DFT results

According to r²SCAN+D3(BJ), UNI [P4/nmm] (remark: doubtful) has a D(E) averaged from about 0.2 eV below to about 0.2 eV above E_F of 0.559 states/eV per atom and a spin polarization near the Fermi level of 100 %.
At the SOGGA11 level, Sr2Cu3InSn4 [No. 115] shows a D(E) averaged from about 0.4 eV below to about 0.4 eV above E_F of 0.330 states/eV per atom.
At the LDA level, Sb_{Si} in Heusler Co2FeSi (substituted fraction x = 1/8) shows a D(E) averaged from about 0.4 eV below to about 0.4 eV above E_F of 1.262 states/eV per atom, a M_tot per cell of 39.32 μB and a maximum local spin moment of 2.593 μB.
According to r2SCAN, Hf_{Sc} in wolframite-type scandium niobate [No. 13] (substituted fraction x = 1/4) has a lattice parameter a of 4.841 Å, a unit cell dimension b of 5.691 Å, a lattice constant c of 5.106 Å, a ⟨d_NN⟩ (dopant site, 6-fold coordination) of 2.093 Å and a per-atom volume change ΔV/V_0 of 0.710 %.
According to MACE-MPA-0 (machine-learned potential), Pd_{Ni} in ZrNiAuAl [No. 187] (substituted fraction x = 1/8) has an energy of substitution of -0.51 eV.
At the PET-MAD-S 1.6 (machine-learned potential) level, Cs substituting for Ba in BaYAgTe3 [Cmcm] (1 in 6) shows an energy of substitution of 2.04 eV.
According to optPBE-vdW, N_{O} in Ba4In2O [No. 11] (substituted fraction x = 1/4) has a D(E) averaged from about 0.4 eV below to about 0.4 eV above E_F of 0.807 states/eV per atom.
According to DD-r²SCANH, Ag3PSe4 [No. 218] has a calculated max. energy gap near E_F of 1.090 eV and a calculated energy separation between the highest filled and lowest empty states of 1.090 eV.
According to PBEsol, neutral In_{Mg} (site 2 of 2) in SrMg6In6 [No. 12] (periodic cell with 26 atoms) has a D(E) averaged from about 0.4 eV below to about 0.4 eV above E_F of 0.383 states/eV per atom.
According to HISS, neutral P_{Cu} in LaCu4P3 [No. 123] (periodic cell with 32 atoms) has a D(E) averaged from about 0.4 eV below to about 0.4 eV above E_F of 0.211 states/eV per atom.
At the r2SCAN level, the L12 TiCo3(311) surface [No. 221] (thickness t = 6.4 Å) (remark: doubtful) shows an avg. NN distance r_NN of 2.377 Å, a slab thickness d between the centres of the outermost atoms of 5.355 Å and a shortest interatomic contact of 2.280 Å.
At the r2SCAN level, Si substituting for Sn in SnGe5 [P21/m] (1 in 8) shows an energy of substitution of -0.10 eV.